Calculated properties

Measurements on MnO2 (P42/mnm) find a density of 5.233 g/cm³ (pyrolusite) and a bulk modulus of 260 GPa (pyrolusite, isothermal). beta-manganese dioxide was studied in r2SCAN+U, where its shear modulus equals 118 GPa, its Young's modulus equals 305 GPa, its Poisson ratio equals 0.30, its density equals 5.21 g/cm³, its hydrostatic bulk modulus equals 249 GPa and its universal anisotropy index equals 4.3.
Al3O3(PO4) (R3m) was studied in DFT (r2SCAN), where its gap slope with pressure equals 45.6 meV/GPa, its theoretical gap slope with log volume equals -8.57 eV, its theoretical least direct gap slope with log volume equals -7.85 eV and its hydrostatic bulk modulus equals 188 GPa.
Within DFT (r2SCAN), Pd13Ga5 (#12) is found to have a mean Bader basin volume (Pd) of 15.9 Å³ and a mean Bader basin volume (Ga) of 11.5 Å³.
KRuH2Br8 (C2/m) was studied in r2SCAN+rVV10, where its volume equals 27.9 Å³/atom.
Hf3ZrC2Te2 (P3m1) was studied in DFT (r2SCAN), where its states at Fermi level with spin-orbit coupling equals 0.19 per eV per atom.
Within DFT (r2SCAN), Ce3Sn5 (#63) is found to have a nearest neighbours (Sn–Sn) of 3.06 Å and a nearest neighbours (Ce–Sn) of 3.16 Å.
TlHgRhF6 (#149) was studied in r2SCAN shifted to the HSE06 gap, where its refractive index at 589 nm (across c) equals 1.80 and its refractive index at 589 nm (along c) equals 1.70.
Measurements on Sb2Te3 (R-3m) find a hole mass of 0.34 m_e (300 K). antimony telluride (#12) was studied in r2SCAN+rVV10, where its electron density of states mass equals 0.42 m_e, its effective density of conduction states at 300 K equals 6.9e+18 per cm³, its distance to the next conduction band equals 0.40 eV, its hole mass equals 0.24 m_e, its hole density of states mass equals 0.59 m_e and its effective density of valence states at 300 K equals 1.1e+19 per cm³.
K3La2PmTe6 (#12) was studied in r2SCAN+rVV10, where its electron density of states mass equals 1.4 m_e, its effective density of conduction states at 300 K equals 4.1e+19 per cm³, its distance to the next conduction band equals 0.23 eV, its hole mass equals 0.72 m_e, its hole density of states mass equals 1.3 m_e and its effective density of valence states at 300 K equals 3.6e+19 per cm³.
K3BrF6 (#14) was studied in hybrid DFT (HSE06), where its theoretical band gap equals 5.03 eV.
Within DFT (r2SCAN), Ca3Pt4In7 (#12) is found to have a mean Bader charge (Ca) of 1.43 e, a mean Bader charge (Pt) of -1.49 e and a mean Bader charge (In) of 0.24 e.
Within DFT (r2SCAN), BaMg2Pd3 (#191) is found to have a mean Bader basin volume (Ba) of 26.8 Å³, a mean Bader basin volume (Mg) of 6.6 Å³ and a mean Bader basin volume (Pd) of 28.2 Å³.
Within DFT (r2SCAN), Sc2Zn2Ge3 (#12) is found to have an electrons per atom (filled shells, Ge 4p) of 3.5 and a band centre from the Fermi level (filled shells, Ge 4p) of -2.55 eV.
KSr2Cd2Sb3 (#62) was studied in r2SCAN+rVV10 shifted to the HSE06 gap, where its theoretical onset above band gap equals 0.43 eV, its onset of direct absorption at 10 per μm equals 1.76 eV, its direct absorption at 589 nm equals 12 per μm and its efficiency of an ideal solar cell 0.5 μm thick by direct absorption equals 15.6 %.
Na2LiMnH6 (#225) was studied in r2SCAN + spin-orbit coupling, where its orbital moments (spins along c, Mn) equals 0.003 μB and its orbital moments (spins along a, Mn) equals 0.016 μB.
Within DFT (r2SCAN), Mo2Rh6Pt (#12) is found to have an electrons per atom (filled shells, Mo 4d) of 5.0, a band centre from the Fermi level (filled shells, Mo 4d) of -3.12 eV, an electrons per atom (filled shells, Rh 4d) of 8.2, a band centre from the Fermi level (filled shells, Rh 4d) of -3.07 eV, an electrons per atom (filled shells, Pt 5d) of 8.8 and a band centre from the Fermi level (filled shells, Pt 5d) of -4.04 eV.
Within hybrid DFT (HSE06), CsUO3Br (#11) is found to have a theoretical least direct gap of 3.61 eV, a theoretical band gap with spin-orbit coupling of 3.08 eV and a theoretical least direct gap with spin-orbit coupling of 3.08 eV.
MgIrSi (#62) was studied in DFT (r2SCAN), where its unscreened plasma energy of free electrons equals 4.22 eV, its least unscreened plasma energy over polarisations equals 3.45 eV, its lowest plasmon equals 19.80 eV, its sunlight absorbed by an opaque piece equals 50 %, its daylight through a 10 nm film equals 27 % and its width of hyperbolic range equals 0.00 eV.
Within DFT (r2SCAN), Ca5Pd2Si (#140) is found to have a nearest neighbours (Pd–Pd) of 2.69 Å, a nearest neighbours (Ca–Pd) of 3.00 Å and a nearest neighbours (Ca–Si) of 3.23 Å.
Within r2SCAN+rVV10, orthorhombic rhenium hexafluoride is found to have a Curie temperature of 6.1 K, a mean field temperature of 8.2 K, a Curie Weiss temperature of 8.2 K, a magnon bandwidth of 6.7 meV, a spin wave stiffness of 16 meV Å² and an exchange stiffness of 0.07 pJ/m.
FrPdIO6 (#149) was studied in hybrid DFT (HSE06), where its theoretical band gap equals 3.28 eV.
Mg2IrGa3 (#166) was studied in DFT (r2SCAN), where its formation energy equals -0.35 eV/atom.
Within DFT (r2SCAN), Sc2TaB6 (P6/mmm) (remark: metallic, and in good metals electrons carry most of the heat) is found to have a bulk over shear modulus of 0.97, a longitudinal sound speed of 9.33 km/s, a transverse sound speed of 6.15 km/s, a mean sound speed of 6.73 km/s, a Debye temperature of 945 K and a minimum lattice thermal conductivity of 2.7 W/(m K).
LaPdPtZn2 (#44) was studied in DFT (r2SCAN), where its quadrupole coupling size (Pd) equals 46.6 MHz and its highest NQR line (Pd) equals 13.3 MHz.
Within r2SCAN+rVV10, Sn5GeSe6 (#12) is found to have an elastic constant (C11) of 99.0 GPa, an elastic constant (C12) of 26.0 GPa, an elastic constant (C13) of 41.9 GPa, an elastic constant (C22) of 98.0 GPa, an elastic constant (C23) of 42.7 GPa and an elastic constant (C33) of 83.0 GPa.
Within DFT (r2SCAN), BaZn2SnSi (I4mm) is found to have an absorption of a small sphere in water (400 to 700 nm) of 11 μm²/μm³ and an absorption of a small sphere in water (700 to 1350 nm) of 5.1 μm²/μm³.
Within r2SCAN+rVV10, La5Sb3Br (#193) is found to have an interband ε2 (3 eV) of 11 and an interband ε2 (5 eV) of 11.
Within DFT (r2SCAN), Ca8PdCu2 (Cm) is found to have a mean Bader basin volume (Ca) of 22.4 Å³, a mean Bader basin volume (Pd) of 59.3 Å³ and a mean Bader basin volume (Cu) of 56.3 Å³.
Within r2SCAN shifted to the HSE06 gap, NaAuS (#68) is found to have a refractive index at long wavelengths of 2.28, an electronic permittivity of 5.21, a refractive index at 589 nm of 2.41, a birefringence at long wavelengths of 0.069, a birefringence at 589 nm of 0.097 and a Abbe number of 13.
Within r2SCAN shifted to the HSE06 gap, Ca2ZnN2 (#139) is found to have a refractive index at long wavelengths of 2.37, an electronic permittivity of 5.63, a refractive index at 589 nm of 2.60, a birefringence at long wavelengths of 0.486, a birefringence at 589 nm of 0.688 and an onset of direct absorption at 1 per μm of 2.61 eV.
Cm2SeF4 (#166) was studied in DFT (r2SCAN), where its sizes of spin moments (with spin-orbit coupling, Cm) equals 6.29 μB.
SrO2 (C2/c) was studied in DFT (r2SCAN), where its electron mass (at 11° from a) equals 0.42 m_e, its electron mass (along b) equals 2.2 m_e and its electron mass (at 11° from the normal to the ab plane) equals 4.7 m_e.